Simulation summary

At the r²SCAN level, InAl3PSb3 (space group R3m) (-3% uniaxial strain along [11-20], other dimensions held) (remark: without LO-TO splitting) shows a highest-frequency Γ mode without LO–TO splitting of 432 cm-1.
According to GGA-PBEsol, CdPbAs2 (space group I-42d) has a mean atomic volume of 29.4 Å³/atom.